Computed values

Formula; Symmetry; Case; Functional; Remark; Result
PbBi2O4; C2/m, monoclinic; -; the study of doping limits (r2SCAN+rVV10, against HSE06's band edges); -; lowest Fermi level attainable by p-type doping, referenced to the VBM 1.60 eV
Nb2CoSi2; C2/m, monoclinic; -; r²SCAN; -; "theoretical density 7.06 g/cm^3; energy relative to the most stable decomposition products 19 meV/atom; cohesive energy 6.05 eV atom⁻¹; DOS at EF 0.30 per eV per atom"
ordered Mg0.2Zn0.8Se; Pmn21, orthorhombic; -; r²SCAN; -; "shear elastic modulus 27 GPa; E 71 GPa"
Cu3SiTe4; I-42m; -; HSEsol; -; computed band gap Eg 0.00 eV
AlSbTe3; R3m; -; HSE; -; computed direct gap Eg^dir 1.43 eV
Cs4Ta3VN8; P-4, tetragonal; (201)-oriented surface; r²SCAN; may be polar; surface energy σ 1.41 J/m2
Y2NiZn; Amm2, orthorhombic; -; r²SCAN; -; volume 21.8 A^3/atom
KNbO2; P-6m2, hexagonal; -; r2SCAN+rVV10; -; net magnetic moment μ 0.00 μ_B/atom
ThUO4; P4/mmm, tetragonal; -; HSE; -; computed direct gap Eg^dir 2.79 eV
tetragonal Tb2Ge2O7; -; (101)-oriented surface; r²SCAN; -; surface energy σ 1.36 J/m2
anti-Ruddlesden–Popper Ca4Bi2O; -; La_Ca; a hydrogen-like model (on r2SCAN+rVV10's band mass); a hydrogen-like estimate; "ionisation energy of the defect's deepest level with respect to the nearer band edge (HSE06) 0.01 eV; lanthanum donor binding energy below the conduction band edge with the HSE06 hybrid functional 0.01 eV"
In2GaN3; P61; -; G0W0 with spin-orbit coupling; -; computed band gap Eg 1.29 eV
La2PbBi; Pmmn; (001) surface; RPBE; on the La side of (001), next to La; RPBE energy of N2 fragments coadsorbed on neighboring sites -0.84 eV
NiB; P42/nmc; (001) surface, no spin; r²SCAN; -; work function Φ 5.18 eV
Co2NbAl; I4/mmm, tetragonal; (101)-oriented surface; r²SCAN; -; surface energy σ 2.69 J/m2
W2Os3Ir3; P21/m; -; GGA-PBEsol; -; bulk elastic modulus 391 GPa
BeZrI6; Cm, monoclinic; (13-1)-oriented surface; r²SCAN; -; surface energy σ 0.06 J/m2
CsY6Ni3Si3Cl6; P-62m, hexagonal; -; r2SCAN+rVV10; -; bulk elastic modulus 30 GPa
Cu3Be4Al5O16; P-1, triclinic; (01-1)-oriented surface; r2SCAN+U; may be polar; surface energy σ 1.80 J/m2
BaHf6Ta2Sb4S24; P1; -; r²SCAN; -; "shear elastic modulus 17 GPa; E 40 GPa"
Y6Cu16Al7; Fm-3m, cubic; H_i; r²SCAN; -; "binding energy Eb of one inserted H atom 1.20 eV; lattice volume expansion due to a single hydrogen interstitial -3.4 Å^3; change in total cell magnetisation on addition of one hydrogen atom -0.76 μ_B"
RhIn2Sn; P42/mnm, tetragonal; -; r2SCAN+rVV10; -; ΔEf -0.25 eV atom⁻¹
AlNbCl8; P41, tetragonal; -; HSE; -; "computed direct gap Eg^dir 3.59 eV; computed band gap including spin-orbit coupling 3.56 eV"
HfMo2O8; P4/nnc, tetragonal; (100)-oriented surface; r²SCAN; -; surface energy σ 0.36 J/m2
ScIn2GaN4; Pmn21, orthorhombic; -; r²SCAN; -; "shear elastic modulus 60 GPa; E 159 GPa"
SiC53; F-43m, cubic; -; HSE; -; "theoretical density 3.56 g/cm^3; energy relative to the most stable decomposition products 156 meV/atom"
EuZnIn12Se7S7; R3, rhombohedral; -; r2SCAN+rVV10; -; bulk elastic modulus 25 GPa
W2Te2SeS; P-1; -; r2SCAN+rVV10; -; bulk elastic modulus 48 GPa
Mn2GaO6; Pnma; neutral O vacancy, O-rich; r²SCAN; -; formation energy -0.03 eV
Gd5Ru2O12; C2/m, monoclinic; -; r²SCAN; -; bulk elastic modulus 162 GPa
TiFeSi2; Pbam; (110) surface; r²SCAN; -; surface energy σ 1.92 J/m2
Fe6AlGe; P-6m2, hexagonal; -; r²SCAN; -; volume 12.2 A^3/atom